Simulation summary

Q: What does r2SCAN meta-GGA give for zircon-type GdVO4?
A: The net spin moment is 0.00 μB per atom.

Q: What does r2SCAN meta-GGA give for orthorhombic potassium palladium oxide (K3PdO2) (space group #62)?
A: The mass per unit volume is 3.20 g/cm^3, the decomposition energy ΔEd (compound minus competing phases) is 35 meV atom⁻¹ and the cohesive energy (E_coh) is 3.10 eV per atom.

Task: estimate the PBEsol+DMFT at 600 K with a fixed double counting result for Tc2MnB (space group Cmcm) (double counting: fixed, kelvin: 600).
Answer: proportion of states on the magnetic ions at the poorer edge of the DMFT band gap, defined as 0 if the gap is absent or set by a broad band 0.00 %

Q: What does r2SCAN+rVV10 give for Ti3WO8 (space group C2/m)?
A: The volume per atom is 10.5 Å^3/atom.

Task: estimate the a learned potential, on a structure that the potential relaxed and DFT didn't result for hexagonal vanadium nickel silicide (VNiSi) (space group #189).
Answer: volume of the MLFF-optimized structure without DFT optimization 12.11 Å^3/atom, MLIP formation energy (MLIP-relaxed structure, no DFT relaxation) -0.540 eV per atom and ML-potential decomposition energy (negative if stable, structure relaxed by the potential and not by DFT) 38 meV atom⁻¹

Task: estimate the r2SCAN meta-GGA result for rhombohedral barium zirconium tin oxide (BaZrSnO5) (space group #166).
Answer: computed VBM–CBM gap 3.40 eV

Task: estimate the HSE06 hybrid DFT result for Na21CaZr12O35(NO2) (space group Cm).
Answer: volume per atom 12.8 Å^3/atom

Q: What does HSE06 hybrid DFT give for MgBeH4 (space group Pnma)?
A: The computed VBM–CBM gap is 5.36 eV.

Task: estimate the r2SCAN+U result for monoclinic nickel molybdenum oxide (NiMoO3) (space group #11) (remark: the magnetic order is undecided).
Answer: largest atom-resolved magnetic moment 1.68 Bohr magnetons, saturation magnetic polarisation Js 0.41 T and E(lowest non-FM order) − E(FM) -26 meV per magnetic atom

Q: What does r2SCAN meta-GGA give for HfTcSb (space group I4/mmm)?
A: The B0 is 125 GPa.

Task: estimate the r2SCAN+rVV10 result for rhombohedral copper phosphide (CuP3) (space group #160) (ISPIN = 1).
Answer: mass per unit volume 3.73 g/cm^3, cohesive energy (E_coh) 3.60 eV per atom and density of states at the Fermi level 0.493 per eV per atom

Task: estimate the r2SCAN+rVV10 result for rhombohedral Ti(CO3)2 (space group #148).
Answer: volume per atom 11.1 Å^3/atom

Q: What does r2SCAN+rVV10 give for triclinic zirconium selenide (Zr3Se5) (space group #2)?
A: The mass per unit volume is 5.75 g/cm^3, the decomposition energy ΔEd (compound minus competing phases) is -9 meV atom⁻¹, the cohesive energy (E_coh) is 5.53 eV per atom and the density of states at the Fermi level is 0.29 per eV per atom.

Task: estimate the r2SCAN+rVV10 result for Bi3GaSe6 (space group Pnma).
Answer: mass per unit volume 6.63 g/cm^3, decomposition energy ΔEd (compound minus competing phases) 45 meV atom⁻¹ and cohesive energy (E_coh) 3.15 eV per atom

Task: estimate the r2SCAN meta-GGA result for rhombohedral lithium oxide (Li4O3) (space group #160).
Answer: largest atom-resolved magnetic moment 0.33 Bohr magnetons, saturation magnetic polarisation Js 0.02 T and absolute DOS spin polarization at EF 21 %

Task: estimate the r2SCAN meta-GGA result for rhombohedral ScTi4Mn2 intermetallic (space group #166).
Answer: formation enthalpy -0.01 eV per atom